[harmonic transition-state theory on r2SCAN+rVV10//rev-vdW-DF2] dissociation of adsorbed CH3CH2CH3 into adsorbed CH3CH2CH2 and H on the Hf/N-terminated HfN(100) surface (remark: the same calculation in rev-vdW-DF2 missed its lab check on barriers; the program warned about an electronic state): log10 of the rate constant of the forward reaction in s⁻¹ at 200 °C = 0.4, log10 of the rate constant of the forward reaction in s⁻¹ at 300 °C = 2.5, log10 of the rate constant of the forward reaction in s⁻¹ at 400 °C = 3.9, log10(k_rev/s⁻¹) at 300 °C, per site at unit coverages = -2.0, common logarithm of the reaction probability per molecule striking the surface from the gas at 300 °C = -8.6
[scalar-relativistic ωB97M-V] pair of neutral Sr and Re atoms in vacuum, lowest electronic state found, unrestricted calculation (remark: unlike r2SCAN's): N↑ − N↓ at 1.8 Å separation = 3, N↑ − N↓ at 2.6 Å separation = 5
[DFT (r2SCAN)] C15 HfNi2, cell and coordinates from the r²SCAN meta-GGA: v_F (Fermi-surface average) = 3.17 ×10⁵ m/s
[r2SCAN + harmonic transition-state theory] a regular O atom near the interface of amorphous HfO2 on amorphous InGaZn4O7, 2.7 Å into the amorphous InGaZn4O7 from interface 1, total charge +1, reaction: O-H → H on another O, sought towards the channel's middle (remark: one path at one site in one model; only H's modes are counted, with one too many at the saddle; no tunnelling; not checked against measurements): KIE (k_H/k_D) of the forward reaction at 125 °C = 2.4, KIE (k_H/k_D) of the forward reaction at 400 °C = 1.6, hydrogen-to-deuterium isotope effect on the backward reaction rate at 125 °C = 2.6, hydrogen-to-deuterium isotope effect on the backward reaction rate at 400 °C = 1.7
[LAK on r2SCAN geometries] InGaZnO4 (amorphous, quench rate = 270 K/ps), In atom (neighbours O at 2.04, 2.12, 2.22, 2.28 and 2.48 Å; nearest metal Ga at 2.99 Å; 2.04 Å from the defect) with the most spin in its sphere at an O vacancy (charge +1; the missing O was bonded to 2 In and 2 Zn; nearest metals Zn at 1.8 Å, In at 2.0 Å, Zn at 2.1 Å, In at 2.4 Å and Ga at 3.4 Å) (remark: a learned potential made the glass; it may ionize in a larger cell; this form is never the stable one in HSE06): spin-up minus spin-down s-electron count in the atomic PAW sphere = 0.079 electrons, spin-up minus spin-down p occupancy of the atom's PAW sphere = 0.050 electrons, local d spin magnetization in the PAW sphere = 0.004 electrons
[rev-vdW-DF2] Al(EtCp)Cl2 adsorbed on Al-terminated RuAl(100) (remark: this method missed its lab check): adsorption energy E_ads (negative = bound) = -2.49 eV, formation energy relative to Al(s), CH4(g), HCl(g) and H2(g) = 2.23 eV
[r2SCAN+rVV10] O vacancy with added H near the interface of amorphous HfO2 on monolayer WSe2, at a depth of 2.0 Å in amorphous HfO2 from interface 1 (remark: one site in one model; the defect moves or rebonds away from this site; includes a wider rearrangement of the stack; a lower structure may be missing; binding against interstitial H probably comes from the glass's unlike sites, not an attraction; not checked against measurements): binding energy (positive if bound) relative to interstitial H 5.3 Å into the amorphous HfO2 (Fermi level at mid-gap of monolayer WSe2) = 0.87 eV
[LAK on r2SCAN geometries] amorphous In-Ga-Zn-O (In:Ga:Zn = 4:1:1), In atom (bonded to 6 O; 3.41 Å from the defect) at interstitial H (charge -1; as H on metal; nearest metals Zn at 1.7 Å, In at 2.3 Å, In at 2.4 Å, In at 2.5 Å and In at 3.0 Å) (remark: such values missed their lab check, which had only other elements; a learned potential made the glass; usually not the lowest form at this charge; includes a lasting rearrangement of the glass): ¹¹⁵In quadrupolar coupling constant C_Q = 219 MHz
[BEEF-vdW on rescaled rev-vdW-DF2 geometries] Cu in place of one Mo atom 4.6 Å below the Mo(100) surface (remark: the same calculation in rev-vdW-DF2 missed its lab check on pure metals): E_sub (Cu replacing Mo, solid Cu and Mo as references) = 1.30 eV
[harmonic transition-state theory on optB88-vdW//rev-vdW-DF2] elementary step AlH3* + * → AlH2* + H* on Rh(111) (remark: the same calculation in rev-vdW-DF2 missed its lab check on barriers): log10 of the rate constant of the forward reaction in s⁻¹ at 200 °C = 13.0, log10 of the rate constant of the forward reaction in s⁻¹ at 300 °C = 13.0, log10 of the rate constant of the forward reaction in s⁻¹ at 400 °C = 13.1, common logarithm of the reaction probability per molecule striking the surface from the gas at 300 °C = 0.0
[r2SCAN + transition-state theory with r2SCAN vibrations] the Si vacancy on Ni/Si-terminated δ-Ni2Si(001), ideal cut, lowest-energy termination (remark: this method missed its lab check on pure metals' adatoms; its lowest form is Si vacancy plus Ni vacancy plus Ni adatom; a lower path may exist; a lower form of the defect may exist; may not be converged with the cell's size; this ideal face wouldn't be stable in equilibrium): log10 of the defect diffusion coefficient in cm²/s at 300 °C perpendicular to [010] = -12.8
[r2SCAN+rVV10] clean Si(001)-2×1, band of the Si-H stretch of SiH bonded to three Si (one mode per cell) at the reacting site after the step SiH3Cl(g) → SiH2Cl* + H* (at the two atoms of one dimer (bare Si and bare Si)), 2.4 nm² cell (remark: the product may have lower forms): d_avg of the bonds involved in the stretching mode = 1.492 angstrom, Cartesian interatomic force constant along the bond = 16.1 eV/Å²
[r2SCAN+rVV10] NH3/GaN(10-10) adsorption system with a bare substrate, molecular adsorption, coverage 1.01 nm⁻²: energy cost of deforming the surface to its adsorbed geometry = 0.21 eV, adsorbate contribution to the deformation energy = 0.04 eV, adsorbate-slab interaction energy, excluding deformation energies = -1.90 eV, nonlocal correlation contribution to the adsorption energy (dispersion) = -0.15 eV, ΔZPE of adsorption = 0.12 eV, highest harmonic wavenumber of the adsorbate = 3568 cm⁻¹
[r2SCAN+rVV10] aniline adsorbed on hydroxylated bixbyite Y2O3(111), with 3.1 bridging OH per nm², molecular adsorption, coverage 0.52 nm⁻² (remark: a bond of the surface opens): energy cost of deforming the surface to its adsorbed geometry = 0.38 eV, adsorbate contribution to the deformation energy = 0.05 eV, adsorbate-slab interaction energy, excluding deformation energies = -1.87 eV, nonlocal correlation contribution to the adsorption energy (dispersion) = -0.49 eV
[scalar-relativistic ωB97M-V] pair of neutral F and Si atoms in vacuum, energies in the center-of-mass system, collision at zero impact parameter, lowest state found (remark: not checked against measurements): internuclear separation at closest approach for E = 1 eV = 1.181 angstrom, internuclear separation at closest approach for E = 3 eV = 1.147 angstrom, internuclear separation at closest approach for E = 10 eV = 1.063 angstrom, internuclear separation at closest approach for E = 30 eV = 0.935 angstrom, internuclear separation at closest approach for E = 100 eV = 0.749 angstrom, internuclear separation at closest approach for E = 300 eV = 0.522 angstrom
[DFT (r2SCAN)] polar orthorhombic Hf0.5Zr0.5O2 (space group 29) with a cation-site Ge fraction of 6.25%, coherent with the (111) plane of the polar phase at +1% biaxial strain, in its own most stable orientation, one SQS supercell (Hf15Zr15Ge2O64) (remark: not checked against measurements): theoretical bandgap energy (counting any defect levels) = 4.46 eV
[PBE0-D4//rev-vdW-DF2] solid C8H12O8Si (SMILES CC(=O)O[Si](OC(C)=O)(OC(C)=O)OC(C)=O), crystal of discrete molecules packed in P-421c, 2 f.u. in the primitive cell (remark: the same calculation in rev-vdW-DF2 missed its lab check on differences between like compounds; melting and decomposition are ignored): decimal logarithm of the saturated vapour pressure in Pa at 25 °C = -1.5, decimal logarithm of the saturated vapour pressure in Pa at 75 °C = 1.4, decimal logarithm of the saturated vapour pressure in Pa at 125 °C = 3.5, decimal logarithm of the saturated vapour pressure in Pa at 175 °C = 5.2, solid–vapour equilibrium temperature at 1 Torr = 364 K
[r2SCAN+rVV10] polar orthorhombic HfO2 (space group 29) with a cation-site Ce fraction of 6.25%, (001)-oriented film, ε = 0% (biaxial), one Hf30Ce2O64 special quasirandom structure, monodomain, x1 along the long cell axis, x3 along P referenced to fluorite (remark: not checked against measurements): clamped-film piezoelectric coefficient d33,f along the film normal = -3.77 pm/V
[HSE06 on r2SCAN geometries] Ru atom dissolved interstitially in amorphous MgSiO3, defect charge +3, E_F at mid-gap, mean over cells (lowest-energy site in each) (remark: not checked against measurements; a learned potential made the glass): solution energy relative to an isolated Ru atom = -1.43 eV
[r2SCAN+rVV10] polar orthorhombic (Pca21) ZrO2 with Al on 12.5% of the cation sites, Ti on 6.25% of the cation sites and compensating vacancies on 3.12% of the O sites, stress-free, one quasi-random Zr26Al4Ti2O62 cell: average effective coordination number of Al = 4.8, average bond length of Al = 1.867 angstrom, average effective coordination number of Zr = 6.3, average bond length of Zr = 2.125 angstrom, average effective coordination number of Ti = 4.8, average bond length of Ti = 1.936 angstrom
[DFT (r2SCAN)] O at the Σ17 (410)[001] symmetric tilt grain boundary in fcc Cu, most stable interstitial site, one solute atom per 0.79 nm² (remark: this method missed its lab check): energy change on moving the solute from an interstitial site in bulk Cu to the segregation site = -1.31 eV
[PBEsol ΔSCF on r2SCAN+rVV10 geometries] amorphous Al2O3 with 7.2 F per nm², surface Al atom (bonded to F and 4 O, and to C of the adsorbate; 1.8 Å below the adsorbate-free surface's top heavy atom) beside intact adsorbed CO, coverage 0.90 per nm² (remark: its lab check passed, but had no case like this; one small patch, and a learned potential made the glass; the surface is metastable, as it has a lower form): Al 2p3/2 BE shift from the substrate signal = 0.74 eV
[PBEsol on r2SCAN+rVV10 geometries] anatase TiO2 with 1 Zn for Ti and 1 O vacancy in 16 formula units, lowest arrangement found, stress-free, space group Pm, the ideal anatase cell's axes a ≤ b (remark: not checked against measurements): average BEC of O along a = -3.21 e, bb component of the Born effective charge tensor averaged over O sites = -2.97 e, site-averaged BEC of O along c = -2.80 e
[DFT (r2SCAN)] crystalline InAs (F-43m) containing 6.25 B_In impurities per hundred In sites (1.1×10²¹ cm⁻³), neutral dopants in a periodic supercell, lattice constants fixed at the undoped r2SCAN+rVV10 values, without SOC (remark: not checked against measurements; the doped cell is a semimetal): relative conduction band velocity at E_F assuming one electron per dopant (doped over undoped, with the dopant-array band-folding correction) = 0.92, fraction of spectral weight remaining in the unfolded conduction band at the one-electron-per-dopant filling level = 80 %, B character of the conduction band at the Fermi level corresponding to one electron per dopant = 4.6 %, pre-doping CB weight on the replaced atom at E_F for 1 e⁻ per dopant = 3.4 %
[rev-vdW-DF2//r2SCAN+rVV10] GaMe3 adsorbed on fluorinated wurtzite ZnO(10-10), with 11.9 F per nm², molecular adsorption, coverage 0.75 nm⁻² (remark: not checked against measurements; partly dissociated, with a bond stretched by over 18%; the surface is metastable, as it has a lower form; at best metastable, as a reacted form is lower in r2SCAN+rVV10; a bond of the surface opens): adsorption energy (negative if bound) = -0.94 eV
[non-spin-polarized r2SCAN+rVV10//rev-vdW-DF2] reaction cyclo[CCHCHCHCH]* → CHCHCHCHC* on IrAl(110) (remark: the same calculation in rev-vdW-DF2 missed its lab check; these minima needn't be the lowest): intrinsic forward barrier from the minimum immediately before the transition state = 0.771 eV, reverse barrier from the local minimum just after the transition state = 0.140 eV
[DFT (PBEsol)] wurtzite-structure GaN containing 16.7 at.% magnesium and 16.7 at.% zirconium relative to total cations, stress-free, Ga32Mg8Zr8N48 SQS supercell, one configuration (remark: not checked against measurements): lattice constant a = 3.290 angstrom, cell length c = 5.216 angstrom
[DFT (r2SCAN)] rutile GeO2 in #136, vacancy-hydrogen pair (v_Ge–H_i), minimum-energy configuration at every charge state (remark: not checked against measurements): lowest principal value of the defect elastic dipole, q = -3, Fermi energy at the valence-band maximum (expansion positive) = 3.8 eV, middle principal elastic dipole moment at charge -3, Fermi level at VBM (sign convention: positive expands the crystal) = 11.7 eV, most positive principal value of the elastic dipole tensor for charge state -3, Fermi level pinned at the VBM (positive for an expansive defect) = 14.0 eV
[hybrid DFT (HSE06)] t-ZrO2, platinum interstitial (Pt_i), μ_i = μ_i(pure element) for every species (remark: a lower state may be missing; a hybrid suits this metal reservoir poorly; not checked against measurements): formation energy ΔE_f with the Fermi level at the center of the bandgap = 5.03 eV, most stable charge state with the Fermi level at midgap = 2 e, energy of formation for net charge +4 with the electron chemical potential at the VBM = -5.89 eV, energy of formation for net charge +2 with the electron chemical potential at the VBM = -0.71 eV, energy of formation for net charge 0 with the electron chemical potential at the VBM = 6.35 eV
[rev-vdW-DF2] the reaction HF* → F* + H* on Mo/Si-terminated tetragonal MoSi2(110): d_TS(F-H), breaking bond = 1.29 angstrom, magnitude of the imaginary frequency at the transition state in the rigid-slab approximation = 1061 cm⁻¹, net QTAIM charge on the adsorbate in the transition state = -0.57 e, ZPE difference between transition state and initial state = -0.13 eV
[harmonic transition-state theory on r2SCAN+rVV10//rev-vdW-DF2] cyclo[C(C)CCHCHCHCH]* + * → cyclo[C(C)CCCHCHCH]* + H* over Ru(10-15) (remark: the same calculation in rev-vdW-DF2 missed its lab check on barriers): log10 of the rate constant of the forward reaction in s⁻¹ at 200 °C = 1.9, log10 of the rate constant of the forward reaction in s⁻¹ at 300 °C = 4.0, log10 of the rate constant of the forward reaction in s⁻¹ at 400 °C = 5.4, log10(k_rev/s⁻¹) at 300 °C, per site at unit coverages = 5.7
[HSE06 on r2SCAN geometries] amorphous In-Ga-Zn oxide (In:Ga:Zn = 2:1:3), H atom (neighbours In at 1.93 Å (which has 5 O), In at 2.00 Å (5 O); nearest O at 2.54 and 2.59 Å) at an O vacancy holding one H (charge 0; as H on metal; the missing O was bonded to 3 In and 1 Zn; nearest metals In at 2.0 Å, In at 2.1 Å, Zn at 2.4 Å, Zn at 3.2 Å and Zn at 3.2 Å) (remark: not checked against measurements; a learned potential made the glass; it may ionize in a larger cell; this form is never the stable one in HSE06): Fermi contact term of the ¹H hyperfine interaction = 12.5 MHz, smallest-magnitude principal value of the ¹H hyperfine tensor = 11.7 MHz, principal value of A(¹H) with the second-largest magnitude = 11.8 MHz, largest-magnitude eigenvalue of the ¹H hyperfine matrix = 14.0 MHz